Computed values

RbKAu6S4 in Cm (-1.5% uniaxial strain along [001]) was studied in DFT (PBE), where its longest K–X distance (X = first-shell neighbor) equals 4.017 Å and its mean transverse strain ε_trans equals 0.695 %.

K3GaSe3 in P21/c (-3% biaxial strain in the (010) plane) was studied in DFT (PBE), where its longest K–X distance (X = first-shell neighbor) equals 4.444 Å and its out-of-plane strain normal to (010) equals 4.607 %.

Within DFT (PBE), KLaSn2O6 in Amm2 (-1% biaxial strain in the (010) plane) is found to have a longest K–X distance (X = first-shell neighbor) of 3.094 Å and an out-of-plane strain normal to (010) of 0.713 %.

lisitsynite (KBSi2O6) (+1.5% uniaxial strain along [001]) was studied in r2SCAN meta-GGA, where its longest K–X distance (X = first-shell neighbor) equals 2.693 Å and its mean transverse strain ε_trans equals -0.257 %.

Within DFT (PBEsol), K4CuAlF8 in C2/m (-1% biaxial strain in the (001) plane) is found to have a longest K–X distance (X = first-shell neighbor) of 3.351 Å and an out-of-plane strain normal to (001) of 0.983 %.

K2Te3 in Pnma (+2.25% biaxial strain in the (001) plane) was studied in DFT (PBEsol), where its longest K–X distance (X = first-shell neighbor) equals 3.875 Å and its out-of-plane strain normal to (001) equals -1.967 %.

KBiSn2O6 in Amm2 (+1% uniaxial strain along [010]) was studied in DFT (PBE), where its longest K–X distance (X = first-shell neighbor) equals 3.594 Å and its mean transverse strain ε_trans equals -0.256 %.

Within DFT (PBEsol), KAuS in Cmcm is found to have a longest K–X distance (X = first-shell neighbor) of 3.848 Å.

Within DFT (PBE), KScHf2O6 in Amm2 (at 10 GPa) is found to have a longest K–X distance (X = first-shell neighbor) of 3.539 Å and a relative volume change of -6.226 %.

Within DFT (PBEsol), K4CuAgP2 in C2/m (+1.5% biaxial strain in the (100) plane) is found to have a longest K–X distance (X = first-shell neighbor) of 4.030 Å and an out-of-plane strain normal to (100) of -1.065 %.